Q: What does DFT (r2SCAN) give for B<sub>2</sub>NP in P3m1, no. 156?
A: The formation energy per atom is -0.3 eV atom⁻¹.

Q: What does PET-MAD-S 1.6 (machine-learned potential) give for Li<sub>2</sub>Hg<sub>2</sub>TeSe in C2/m, no. 12?
A: The formation energy per atom is -0.7 eV atom⁻¹.

Task: estimate the r²SCAN+SOC result for hexagonal zirconium gold indium nitride (Zr4AuInN2) in P-6m2.
Answer: formation energy per atom -1.2 eV atom⁻¹

Q: What does DFT-PBEsol give for Ta<sub>5</sub>NbSi<sub>2</sub> in P-4m2, no. 115?
A: The formation energy per atom is -0.3 eV atom⁻¹.

Task: estimate the PET-OMat-S+D3(BJ) (machine-learned potential) result for Cs2CdCl2Br2 in I4/mmm.
Answer: formation energy per atom -1.8 eV atom⁻¹

Task: estimate the SCAN+rVV10 result for AlGa<sub>3</sub>P<sub>3</sub>Sb in P3m1, no. 156 (remark: doubtful: it includes the strain energy of another functional's geometry).
Answer: formation energy per atom -0.4 eV atom⁻¹

Task: estimate the optB86b-vdW result for Co<sub>4</sub>AlIn<sub>2</sub>Ge in Pmmm, no. 47 (remark: doubtful: it includes the strain energy of another functional's geometry).
Answer: formation energy per atom 0.0 eV atom⁻¹

Task: estimate the r²SCAN+rVV10 result for AgVO<sub>3</sub> in R-3, no. 148 (remark: doubtful: it includes the strain energy of another functional's geometry).
Answer: formation energy per atom -1.9 eV atom⁻¹

Task: estimate the MS1 result for VPd<sub>2</sub>Ag in P4/mmm, no. 123.
Answer: formation energy per atom -0.2 eV atom⁻¹

Task: estimate the DFT (r2SCAN) result for CaLu<sub>2</sub>AlO in P4/mmm, no. 123.
Answer: formation energy per atom -1.4 eV atom⁻¹

Task: estimate the DFT-PBEsol result for RbAuSeTe<sub>2</sub> in C2/c, no. 15.
Answer: formation energy per atom -0.4 eV atom⁻¹

Q: What does PET-OMat-S (machine-learned potential) give for SrPbCu2P2 in P-3m1?
A: The formation energy per atom is -0.4 eV atom⁻¹.

Q: What does hybrid DFT (HSE06) give for TiMoRuPt in Ama2?
A: The formation energy per atom is -0.4 eV atom⁻¹.

Task: estimate the hybrid DFT (HSE06) result for MgSrCu<sub>2</sub> in P6<sub>3</sub>/mmc, no. 194 (remark: doubtful: it includes the strain energy of another functional's geometry).
Answer: formation energy per atom -0.1 eV atom⁻¹

Task: estimate the r²SCAN+D4 result for C<sub>2</sub>BiO<sub>3</sub> in C2/m, no. 12 (remark: doubtful: it includes the strain energy of another functional's geometry).
Answer: formation energy per atom -0.9 eV atom⁻¹

Task: estimate the hybrid DFT (HSE06) result for BaAl<sub>2</sub>PtAu in I4mm, no. 107.
Answer: formation energy per atom -0.8 eV atom⁻¹